Calculated properties

When gaseous Sn(dmae) (name: (2-dimethylaminoethoxo)tin) is calculated with ωB97M-V//ωB97X-D3(BJ) (remark: not checked against measurements), the adiabatic electron affinity (the anion is rearranged) is 0.29 eV.
We ran ωB97M-V//ωB97X-D3(BJ) on gaseous HfH3 (name: hafnium trihydride) (remark: a ground state's spin is unsure) and found that its adiabatic electron affinity is 0.44 eV.
We ran CCSD(T)//ωB97X-D3(BJ) on gaseous SnH3(NEt2) (name: (diethylamido)trihydridotin) (remark: not checked against measurements; the ion is at best metastable) and found that its adiabatic electron affinity is -0.20 eV and its anion vertical detachment energy is 1.17 eV.
We ran ωB97M-V//ωB97X-D3(BJ) on gaseous MoO3 (name: molybdenum trioxide) and found that its adiabatic electron affinity is 3.24 eV.